{"compound": "LiPt4In4", "space_group": "R-3m", "method": "r²SCAN", "width of the hyperbolic energy window [eV]": 0.00, "chroma C*": 17, "lightness L*": 84, "a* (CIE 1976 L*a*b*)": 1, "CIE b*": 17, "smallest principal plasma frequency ħω_p [eV]": 4.79}
{"compound": "Li2PtGa2", "space_group": "R-3m", "method": "r2SCAN+rVV10", "width of the hyperbolic energy window [eV]": 0.00, "chroma C*": 15, "lightness L*": 82, "a* (CIE 1976 L*a*b*)": -3, "CIE b*": 15, "smallest principal plasma frequency ħω_p [eV]": 5.65}
{"compound": "ScHCl", "space_group": "R-3m", "method": "r²SCAN", "width of the hyperbolic energy window [eV]": 0.18, "chroma C*": 16, "lightness L*": 63, "a* (CIE 1976 L*a*b*)": 9, "CIE b*": -13, "flat-surface solar absorptance [%]": 67}
{"compound": "LiNiB", "space_group": "Cmcm", "method": "r²SCAN", "width of the hyperbolic energy window [eV]": 0.00, "chroma C*": 10, "lightness L*": 71, "a* (CIE 1976 L*a*b*)": 4, "CIE b*": 9, "smallest principal plasma frequency ħω_p [eV]": 2.91}
{"compound": "KSbTe", "space_group": "Cmme", "method": "r2SCAN+rVV10", "width of the hyperbolic energy window [eV]": 3.59, "chroma C*": 1, "lightness L*": 85, "a* (CIE 1976 L*a*b*)": -1, "CIE b*": 0.00, "smallest principal plasma frequency ħω_p [eV]": 0.83}
{"compound": "SrAu5", "space_group": "F-43m", "method": "r²SCAN", "width of the hyperbolic energy window [eV]": 0.00, "chroma C*": 5, "lightness L*": 79, "a* (CIE 1976 L*a*b*)": 5, "CIE b*": 0.00, "smallest principal plasma frequency ħω_p [eV]": 4.33}
{"compound": "pyrite-type nickel diarsenide", "method": "r²SCAN", "width of the hyperbolic energy window [eV]": 0.00, "chroma C*": 1, "lightness L*": 82, "a* (CIE 1976 L*a*b*)": -1, "CIE b*": 0.00, "smallest principal plasma frequency ħω_p [eV]": 2.38}
{"compound": "AcTe3", "space_group": "Cmcm", "method": "r2SCAN+rVV10", "width of the hyperbolic energy window [eV]": 2.09, "chroma C*": 35, "lightness L*": 78, "a* (CIE 1976 L*a*b*)": 3, "CIE b*": 35, "smallest principal plasma frequency ħω_p [eV]": 0.50}
{"compound": "LiMgGa", "space_group": "P-62m", "method": "r²SCAN", "width of the hyperbolic energy window [eV]": 0.17, "chroma C*": 6, "lightness L*": 85, "a* (CIE 1976 L*a*b*)": -5, "CIE b*": -4, "smallest principal plasma frequency ħω_p [eV]": 4.34}
{"compound": "KPt6B4", "space_group": "P-3m1", "method": "r²SCAN", "width of the hyperbolic energy window [eV]": 0.00, "chroma C*": 6, "lightness L*": 74, "a* (CIE 1976 L*a*b*)": 0.00, "CIE b*": 6, "smallest principal plasma frequency ħω_p [eV]": 3.93}
{"compound": "YPtZn", "space_group": "Pnma", "method": "r2SCAN+rVV10", "width of the hyperbolic energy window [eV]": 0.00, "chroma C*": 4, "lightness L*": 76, "a* (CIE 1976 L*a*b*)": 2, "CIE b*": 3, "smallest principal plasma frequency ħω_p [eV]": 2.69}
{"compound": "TiNb8C8", "space_group": "P-31m", "method": "r²SCAN", "width of the hyperbolic energy window [eV]": 0.00, "chroma C*": 13, "lightness L*": 79, "a* (CIE 1976 L*a*b*)": 1, "CIE b*": 13, "smallest principal plasma frequency ħω_p [eV]": 2.73}
{"compound": "CaNiGa2", "space_group": "Cmcm", "method": "r²SCAN", "width of the hyperbolic energy window [eV]": 0.00, "chroma C*": 6, "lightness L*": 84, "a* (CIE 1976 L*a*b*)": -1, "CIE b*": 6, "smallest principal plasma frequency ħω_p [eV]": 3.45}
{"compound": "CaPdIn", "space_group": "P-62m", "method": "r²SCAN", "width of the hyperbolic energy window [eV]": 0.00, "chroma C*": 17, "lightness L*": 83, "a* (CIE 1976 L*a*b*)": 5, "CIE b*": 16, "smallest principal plasma frequency ħω_p [eV]": 4.49}
{"compound": "CuGaAl", "space_group": "F-43m", "method": "r²SCAN", "width of the hyperbolic energy window [eV]": 0.00, "chroma C*": 24, "lightness L*": 72, "a* (CIE 1976 L*a*b*)": 5, "CIE b*": -24, "smallest principal plasma frequency ħω_p [eV]": 8.41}
{"compound": "Nb2AlC MAX phase", "space_group": "P63/mmc", "method": "r²SCAN", "width of the hyperbolic energy window [eV]": 0.00, "chroma C*": 6, "lightness L*": 72, "a* (CIE 1976 L*a*b*)": 6, "CIE b*": -2, "smallest principal plasma frequency ħω_p [eV]": 2.41}
{"compound": "Pt2NiSi", "space_group": "I4/mcm", "method": "r²SCAN", "width of the hyperbolic energy window [eV]": 0.00, "chroma C*": 2, "lightness L*": 82, "a* (CIE 1976 L*a*b*)": 0.00, "CIE b*": 2, "smallest principal plasma frequency ħω_p [eV]": 1.63}
{"compound": "HfZrBCl2", "space_group": "P3m1", "method": "r2SCAN+rVV10", "width of the hyperbolic energy window [eV]": 0.94, "chroma C*": 22, "lightness L*": 62, "a* (CIE 1976 L*a*b*)": 2, "CIE b*": 22, "smallest principal plasma frequency ħω_p [eV]": 0.50}
{"compound": "NbOsB3", "space_group": "Cmcm", "method": "r²SCAN", "width of the hyperbolic energy window [eV]": 0.00, "chroma C*": 3, "lightness L*": 80, "a* (CIE 1976 L*a*b*)": -1, "CIE b*": 3, "smallest principal plasma frequency ħω_p [eV]": 3.50}
{"compound": "RhAu3Sn4", "space_group": "P2/m", "method": "r2SCAN+rVV10", "width of the hyperbolic energy window [eV]": 0.00, "chroma C*": 5, "lightness L*": 86, "a* (CIE 1976 L*a*b*)": -1, "CIE b*": 5, "smallest principal plasma frequency ħω_p [eV]": 5.20}
{"compound": "Cu3AsS4", "space_group": "P-43m", "method": "r²SCAN", "width of the hyperbolic energy window [eV]": 0.00, "chroma C*": 4, "lightness L*": 60, "a* (CIE 1976 L*a*b*)": 3, "CIE b*": 2, "flat-surface solar absorptance [%]": 69}
{"compound": "Li2InGe", "space_group": "Fm-3m", "method": "r²SCAN", "width of the hyperbolic energy window [eV]": 0.00, "chroma C*": 1, "lightness L*": 94, "a* (CIE 1976 L*a*b*)": -1, "CIE b*": 1, "smallest principal plasma frequency ħω_p [eV]": 7.37}
{"compound": "BiSb2", "space_group": "P-3m1", "method": "r2SCAN+rVV10", "width of the hyperbolic energy window [eV]": 0.00, "chroma C*": 4, "lightness L*": 90, "a* (CIE 1976 L*a*b*)": -3, "CIE b*": -2, "smallest principal plasma frequency ħω_p [eV]": 1.91}
{"compound": "CaPtB", "space_group": "P-6m2", "method": "r²SCAN", "width of the hyperbolic energy window [eV]": 1.00, "chroma C*": 7, "lightness L*": 76, "a* (CIE 1976 L*a*b*)": -3, "CIE b*": -6, "smallest principal plasma frequency ħω_p [eV]": 2.94}
{"compound": "NaNb4O6", "space_group": "P4/mmm", "method": "r²SCAN", "width of the hyperbolic energy window [eV]": 0.00, "chroma C*": 3, "lightness L*": 70, "a* (CIE 1976 L*a*b*)": 2, "CIE b*": 2, "smallest principal plasma frequency ħω_p [eV]": 3.50}
{"compound": "Pt2Si3", "space_group": "P63/mmc", "method": "r²SCAN", "width of the hyperbolic energy window [eV]": 0.00, "chroma C*": 3, "lightness L*": 71, "a* (CIE 1976 L*a*b*)": 3, "CIE b*": 2, "smallest principal plasma frequency ħω_p [eV]": 4.94}
{"compound": "NaZr3AsS4", "space_group": "P3m1", "method": "r2SCAN+rVV10", "width of the hyperbolic energy window [eV]": 0.37, "chroma C*": 15, "lightness L*": 52, "a* (CIE 1976 L*a*b*)": -2, "CIE b*": -15, "smallest principal plasma frequency ħω_p [eV]": 0.21}
{"compound": "HfBe2", "space_group": "P6/mmm", "method": "r²SCAN", "width of the hyperbolic energy window [eV]": 0.00, "chroma C*": 19, "lightness L*": 79, "a* (CIE 1976 L*a*b*)": 0.00, "CIE b*": 19, "smallest principal plasma frequency ħω_p [eV]": 5.11}
{"compound": "KTlC4", "space_group": "Cmmm", "method": "r2SCAN+rVV10", "width of the hyperbolic energy window [eV]": 1.95, "chroma C*": 27, "lightness L*": 71, "a* (CIE 1976 L*a*b*)": 8, "CIE b*": 26, "smallest principal plasma frequency ħω_p [eV]": 0.49}
{"compound": "Li2ZnGe3", "space_group": "P3m1", "method": "r²SCAN", "width of the hyperbolic energy window [eV]": 0.14, "chroma C*": 3, "lightness L*": 77, "a* (CIE 1976 L*a*b*)": -3, "CIE b*": 0.00, "smallest principal plasma frequency ħω_p [eV]": 1.98}
{"compound": "Ca2Pd2Ge", "space_group": "Fdd2", "method": "r²SCAN", "width of the hyperbolic energy window [eV]": 0.00, "chroma C*": 8, "lightness L*": 78, "a* (CIE 1976 L*a*b*)": 2, "CIE b*": 7, "smallest principal plasma frequency ħω_p [eV]": 1.08}
{"compound": "YPd2Cd", "space_group": "Fm-3m", "method": "r²SCAN", "width of the hyperbolic energy window [eV]": 0.00, "chroma C*": 19, "lightness L*": 74, "a* (CIE 1976 L*a*b*)": 0.00, "CIE b*": 19, "smallest principal plasma frequency ħω_p [eV]": 6.53}